Calculated properties

Formula  System  Functional  Remark  Log10 of the equilibrium fractional coverage by the intact molecule, ignoring reactions (250 °C)
amorphous SiO2 with 4.1 OH/nm²  WCl5 adsorbed, at a gas pressure of 10 Pa, in a 1.45 nm² simulation cell  transition-state theory on rev-vdW-DF2//r²SCAN+rVV10  not checked against measurements; one patch of a glass that a learned potential made; the slab has a lower form  -5.2